[DFT-PBEsol] cubic RuGa (#221), fixed RuSi cell: mean NN distance = 2.520 Å, avg. NN distance at the Ga site (8 neighbors) = 2.520 Å